Computed values

Within r2SCAN, the point defect Al_Zn (site 2 of 3) in ordered Hg0.625Zn0.375Te in P1 (1 out of 6) is found to have a substitutional energy of 0.65 eV.

L12 TiPd3 in Pm-3m was studied in r2SCAN+D3(BJ), where its electronic DOS in a window of about ±0.4 eV centered on the Fermi energy equals 0.762 states/eV per atom.

The point defect Zn_Ag (6-fold site) in AgO3Te in P21/m (1 out of 8) was studied in PBEsol, where its substitutional energy equals -1.18 eV.

Within r2SCAN, 2H-CuGaO2 is found to have a lattice parameter along the a axis of 2.973 Å and a cell length c of 11.46 Å.

Within PBEsol, the yttrium indium phosphide Y2InP in R-3m is found to have an enthalpy of formation of -1.06 eV/atom.

the Ru-Cu-Al compound RuCu2Al3 in P4/mmm was studied in PET-OMat-S (machine-learned potential) (remark: without LO-TO splitting), where its highest phonon wavenumber at q = 0 (without LO–TO splitting) equals 387 cm⁻¹.

the magnesium aluminum gallium sulfide Mg2AlGaS5 in C2/m was studied in r2SCAN+D3(BJ), where its Ga–neighbour distance averaged over the 4 closest atoms equals 2.304 Å and its Al–neighbour distance averaged over the 4 closest atoms equals 2.277 Å.

Within PBEsol, the zirconium tantalum aluminum carbide Zr2Ta2AlC3 in P3m1 is found to have an electronic DOS in a window of about ±0.4 eV centered on the Fermi energy of 0.335 states/eV per atom.

the (100) FSSm surface in P4/nmm (5.8 Å thick layer) was studied in PBEsol, where its electron work function equals 5.44 eV.

Within PET-OMat-S (machine-learned potential), SrRuSn3 in I4mm is found to have a V/N of 26.7 Å³/atom.

Within r2SCAN, the point defect Au_Zn (site 2 of 2) in Ti-Ag-Zn compound Ti12AgZn3 in P4/mmm (1 out of 6) is found to have a substitutional energy of -0.56 eV.

Within PBEsol+DMFT, the Y-Fe-Al compound Y2Fe3Al in R-3m is found to have a largest screened d-shell local moment in the paramagnetic phase of 1.625 μ_B and a largest instantaneous d-shell moment m_inst of 2.305 μ_B.

Within MACE-MPA-0 (machine-learned potential), the point defect Cl_Se (site 3 of 4) in GeSb4Se7 in P-3m1 (1 out of 28) (remark: doubtful: it includes the strain energy of another functional's geometry) is found to have a substitutional energy of -0.57 eV.

Within PBEsol, the magnesium titanium nitride MgTi4N5 in Immm is found to have a V/N of 9.4 Å³/atom.

Within HSE06+D3, a 2D sheet of HHgI in P1 (1-layer) is found to have a cleavage energy of 0.09 J/m2.

The point defect Mg_In in Cu-In compound Cu3In in P63/mmc (1 out of 6) was studied in MACE-MPA-0 (machine-learned potential), where its substitutional energy equals -0.33 eV.

Ga substituting for Ge in TiGeN2O in Cc (1 in 6) was studied in r2SCAN, where its lattice parameter along the a axis equals 9.811 Å, its b-axis lattice constant equals 6.003 Å, its cell length c equals 5.277 Å, its mean dopant-site bond length (CN = 4) equals 1.893 Å and its relative variation of the volume per atom equals 1.063 %.

Within LDA, the Zr-Cu-Ga compound Zr4CuGa in P4/mcc (remark: doubtful: it includes the strain energy of another functional's geometry) is found to have an enthalpy of formation of -0.29 eV/atom.

the Pd-Cu-Bi compound Pd9CuBi2 in P4/mmm was studied in r2SCAN, where its electronic DOS in a window of about ±0.4 eV centered on the Fermi energy equals 0.629 states/eV per atom.

Within r2SCAN, the neutral point defect B_i in Zr-Pd-Au compound Zr2PdAu3 in P4mm (24-atom simulation cell) is found to have an electronic DOS in a window of about ±0.4 eV centered on the Fermi energy of 0.407 states/eV per atom.

Within PET-MAD-S 1.6 (machine-learned potential), the neutral point defect V_La (14-fold site) in La-Pd-Ga compound La5Pd2Ga in Fmmm (relative to the pure elements, supercell of 32 atoms) is found to have a formation energy of 0.90 eV.

The neutral point defect V_P (site 1 of 3) in ordered InP0.5Sb0.5 in Pm (relative to the pure elements, supercell of 24 atoms) was studied in LDA (remark: doubtful: it includes the strain energy of another functional's geometry), where its formation energy equals 2.13 eV.

the (110) AgBSe2 surface in I-42d (4.0 Å thick layer) was studied in vdW-DF-C09 (remark: doubtful: it includes the strain energy of another functional's geometry), where its γ_surf equals 0.38 J/m2.

A neutral Mn vacancy in CsMnCl3 in Pm-3m (40-atom cell, from the pure elements) was studied in PET-OMat-S (machine-learned potential), where its formation energy equals 1.10 eV.

Within HSE06, the point defect Se_Te in As3TeY4 in Pmmm (1 out of 4) is found to have a substitutional energy of -1.08 eV.

the Ti-V-Ru compound TiV2Ru in F-43m was studied in PBEsol, where its lowest ω_opt(Γ) (< 0 if imaginary) equals 221.6 cm⁻¹.

The neutral point defect V_Pd (site 3 of 4) in zirconium palladium antimonide ZrPd9Sb2 in P4/mmm (24-atom simulation cell) was studied in PBEsol, where its electronic DOS in a window of about ±0.4 eV centered on the Fermi energy equals 0.482 states/eV per atom.

Within HSE06, the point defect Al_Ga in Ta-Fe-Ga compound Ta2Fe3Ga in P63/mmc (1 out of 6) is found to have an electronic DOS in a window of about ±0.4 eV centered on the Fermi energy of 0.622 states/eV per atom, a spin polarisation of the electronic states near the Fermi level of 35.04 %, a net spin magnetization integrated over the cell of 34.99 μ_B and a max. atomic spin moment m_s of 2.722 μ_B.

The neutral point defect Ga_Cu (site 2 of 2) in ordered Cu3In0.5Ga0.5 in P-6m2 (relative to the pure elements, supercell of 24 atoms) was studied in MACE-MPA-0 (machine-learned potential), where its formation energy equals 0.08 eV.

ZnCdSn2Sb4 in I-4 was studied in LDA, where its compression modulus equals 48 GPa.

The point defect Zn_Al in Pt-Pd-Al compound Pt4Pd3Al in C2/m (1 out of 4) was studied in r2SCAN, where its lattice parameter along the a axis equals 5.528 Å, its b-axis lattice constant equals 5.528 Å, its cell length c equals 8.241 Å, its mean dopant-site bond length (CN = 12) equals 2.734 Å and its relative variation of the volume per atom equals 0.011 %.

Experiment gives bulk NbO2 (I41/a) a band gap of 0.88 eV. The (001) surface of NbO2 in P21/c (5.1 Å film) was studied in HSE06, where its calculated band gap equals 1.35 eV.